| formula | symmetry | system | measured | functional | remark | result |
|---|---|---|---|---|---|---|
| HfZrN$_2$ | P4/mmm | Pb substituting for Zr, 6.25% Pb-doped, under +1% (001) epitaxial strain | - | PBEsol | - | DOS near E$_F$ (about ±0.4 eV) 0.322 states/eV per atom |
| TiMoS$_2$Se$_2$ | P3m1 | - | - | r²SCAN+rVV10 | doubtful | DOS near E$_F$ (about ±0.4 eV) 0.195 states/eV per atom |
| CeSn3 | Pm-3m | - | - | r²SCAN+D3(BJ) | doubtful | ⟨v$_F$⟩ 2.995 10⁵ m/s |
| MoSeTe | P$\bar{3}$m1 | two-dimensional structure, 1 ML | - | PET-OMAD-S+D3(BJ) (machine-learned potential) | - | cleaving energy 0.94 J m-2 |
| Ta$_2$TiVSi$_8$ | Cm | - | - | PBEsol | - | mean nearest-neighbour (NN) distance of tantalum for a coordination number of 10 2.673 angstrom |
| orthorhombic GeS | - | two-dimensional structure, 1 ML | - | rev-vdW-DF2 | doubtful | hole effective mass m$_h$* harmonically averaged over directions 0.768 m₀ |
| Ge5Sn | I-4m2 | (100) surface, 4.1 Å film, hydrogen-capped | - | MACE-MPA-0 (machine-learned potential) | - | γ (relative to bulk and molecular H$_2$) 0.297 J m-2 |
| IrRh$_4$Al$_5$ | P4/m | - | - | PBEsol | - | unit cell dimension a 6.654 angstrom; c 2.977 angstrom |
| TiTaW2 | Cmm2 | - | - | PBE | - | heat of formation 0.01 eV atom⁻¹ |
| InGaAlAs$_3$ | P3m1 | - | - | PBE | - | unit cell dimension a 4.169 angstrom; c 10.21 angstrom |
| Sr3CrN3 | P63/m | (0001) surface, 13.1 Å film | - | SevenNet-0 (machine-learned potential) | - | surface formation energy 0.33 J m-2 |
| BN | P-6m2 | - | a = 2.504, c = 6.661 Å (α, hexagonal); BN (cubic, F-43m): density = 3.49 g/cm³ (polycrystal, compact pressed at 2440 C, no residual graphitic BN, water immersion) | rVV10 | - | unit cell dimension a 2.516 angstrom; ρ 2.268 g/cc; average nearest-neighbor distance 1.453 angstrom; mean nearest-neighbour (NN) distance of boron for a coordination number of 3 1.453 angstrom |
| Sn$_2$Ge$_2$SeTe$_3$(010) slab | Cm | 6.5 Å thick layer | - | HSE06@PBE | - | computed E$_g$^dir 1.147 eV |
| InGa2P3 | P63mc | neutral In vacancy, 36-atom cell | - | HSE06 | doubtful: the moment doesn't fit the electron count, so bands are partly filled on this k-mesh | computed widest gap in the density of states around E$_F$ 0.428 eV; computed ε(lowest unoccupied) − ε(highest occupied) 0.000 eV; cell spin magnetic moment 2 μB; largest local magnetic moment (spin contribution) 0.354 μB |
| TaTi$_3$Se$_8$ | P$\bar{3}$m1 | neutral vacancy on the Ti sublattice (site 2 of 2), 36 atoms per supercell | - | optB88-vdW | - | DOS near E$_F$ (about ±0.4 eV) 0.502 states/eV per atom |
| TiPI | P3m1 | S substituting for P, 1 in 9 | - | optB88-vdW | - | cell spin magnetic moment 0.989 μB; largest local magnetic moment (spin contribution) 0.163 μB |
| HfZrSi2O8 | I-4 | - | - | HSE06 | - | computed widest gap in the density of states around E$_F$ 6.012 eV; computed ε(lowest unoccupied) − ε(highest occupied) 6.012 eV |
| ZrSeS2 | Pm | sheet, 1 layer | - | rev-vdW-DF2 | doubtful | E$_{vac}$ − E$_{CBM}$ 5.01 eV |
| NbBi(110) slab | I4$_1$md | 4.1 Å thick layer | - | PBE | - | surface formation energy 0.88 J m-2 |
| HfTi$_2$VO$_8$ | Cmm2 | Ga substituting for Ti (site 2 of 2), site fraction 1/4 | - | PBEsol | - | substitution energy E$_{sub}$ 3.45 eV |
| InGa4AlP6 | R3 | Pb substituting for Ga (site 1 of 2), 1 in 8 | - | optB88-vdW | doubtful | cell spin magnetic moment 0.250 μB; largest local magnetic moment (spin contribution) 0.027 μB |
| FePTe$_3$ | C2/m | two-dimensional structure, 1 ML | - | rVV10 | - | average nearest-neighbor distance 2.521 angstrom; distance between the outermost atomic planes 3.076 angstrom; unit cell dimension a 6.742 angstrom |
| wurtzite SiGe(11$\bar{2}$0) slab | P6$_3$mc | slab thickness 11.9 Å, H-passivated | - | r2SCAN | - | E$_{vac}$ − E$_{CBM}$ 3.16 eV |
| 2H-SnS2 | P-3m1 | Cl substituting for S, under +1.6% of biaxial strain in the (0001) plane, 1 in 18 | - | PET-MAD-S 1.6+D3(BJ) (machine-learned potential) | - | substitution energy E$_{sub}$ -0.94 eV |
| NaBiF4 | R-3m | - | - | PBEsol+D3(BJ) | - | G$_H$ 26.56 GPa; isotropic Young's modulus in the Voigt–Reuss–Hill (VRH) scheme 68.14 GPa; C$_{11}$ 117.3 GPa; C$_{12}$ 50.30 GPa; C$_{13}$ 30.43 GPa |
| Hf$_2$NbN$_3$(001) slab | Immm | 19.0 Å thick layer | - | PBE | - | DOS near E$_F$ (about ±0.2 eV) 0.412 states/eV per atom |
| VNbO$_4$ | Cmmm | - | - | PBE | - | DOS near E$_F$ (about ±0.4 eV) 0.532 states/eV per atom; spin polarization near E$_F$ 82.29 %; largest local magnetic moment (spin contribution) 1.295 μB |
| SiGe$_3$N$_4$O$_2$ | P1 | C substituting for N (site 2 of 4), site fraction 1/12 | - | LDA | doubtful: it includes the strain energy of another functional's geometry | substitution energy E$_{sub}$ 3.97 eV |
| marcasite FeTe$_2$ | Pnnm | - | - | PBEsol | - | DOS near E$_F$ (about ±0.4 eV) 0.279 states/eV per atom |
| Si | I4$_1$/amd | neutral Si vacancy, +1% biaxial (001) strain, 32-atom supercell, elemental reference states | Si (Fd-3m): vacancy formation energy = 3.6 eV (error 0.5 eV) | optB88-vdW | doubtful: it includes the strain energy of another functional's geometry | energy of formation 3.75 eV |
| Y$_2$BiO$_2$ | I4/mmm | neutral vacancy on the Y sublattice, 25-atom cell, μ$_i$ = μ$_i$(pure element) | - | r2SCAN | - | energy of formation 7.77 eV |
| Co$_2$C(100) slab | Pnnm | 4.3 Å thick layer | - | PBEsol | - | net magnetization 0.48 μ_B/atom |